Simulation summary

## Pt5Ag3 [Amm2, orthorhombic]
PET-OMAD-S (machine-learned potential) results
volume: 15.5 Å³ per atom

## fluorite-type PtIn2, Al_Pt, 1/8 substitution
optB88-vdW results
remark: doubtful: it includes the strain energy of another functional's geometry
substitution energy: 1.65 eV

## CoPd2Ni5 [Immm], (001) surface, 7.5 Å film
BEEF-vdW results
density of states within about 0.2 eV of the Fermi level: 1.499 states/eV per atom
spin polarisation near the Fermi level: -74.85 %
largest spin moment on one atom: 1.679 μB

## Ag2SiSTe2 [Cmc2_1, orthorhombic]
PET-OMAD-S (machine-learned potential) results
elastic Debye temperature: 169.6 K

## Cu5Si10Ge2P13 [Cm, monoclinic], near pair
r²SCAN-L results
remark: doubtful: it includes the strain energy of another functional's geometry
interaction energy of the pair (negative for attraction): -0.690 eV

## TiTa2Ru4Al, (110) film, about 9 Å thick
HSE06 results
density of states within about 0.2 eV of the Fermi level: 0.320 states/eV per atom

## Cs2BaI4 [C2/m, monoclinic], (010) face, 5.1 Å thin film
r²SCAN+D4 results
calculated smallest direct gap: 4.632 eV

## W3Mo [C2/m], neutral W vacancy (site 3 of 3), 32-atom cell
r2SCAN results
density of states within about 0.4 eV of the Fermi level: 0.481 states/eV per atom

## NiCuIn4 [P4/mmm]
PET-OMat-S (machine-learned potential) results
elastic constant C44: 26.76 GPa
Poisson's ratio (Hill average): 0.301
longitudinal speed of sound in a polycrystal: 3.572 km/s
transverse speed of sound in a polycrystal: 1.907 km/s
elastic Debye temperature: 230.7 K

## Cu2ZnSnSSe3 [P1, triclinic]
HSE06 results
remark: doubtful
calculated widest gap near the Fermi level: 0.919 eV
measured: Cu2ZnSn(S0.25Se0.75)4 (alloy, kesterite, I-4): optical gap 1.1 eV (film, solar cell absorber, S/(S+Se) ratio by EDS, external quantum efficiency)

## Ga3Al4P2As5 [I-4m2, tetragonal]
LDA results
calculated widest gap near the Fermi level: 1.266 eV
calculated gap between filled and empty levels: 1.266 eV

## ZrHf2S6 [P-31m]
rMS-RPBEl results
mean electron effective mass: 0.63 electron masses

## stannite CZTSe
HSE06 results
calculated gap between filled and empty levels: 0.672 eV

## YbCeSe3 [Cmcm], (100) surface, 4.0 Å film
PBEsol results
remark: doubtful: the smearing may have much effect on the result
calculated band gap: 0.22 eV

## NbMoCr4 [F-43m], Re substituting for Mo, 1 in 4
HSE06 results
density of states within about 0.4 eV of the Fermi level: 0.868 states/eV per atom

## barium nitride hydride [P-3m1, trigonal], (11-20) face, 9.6 Å thin film
r2SCAN results
surface energy: 0.61 J/m²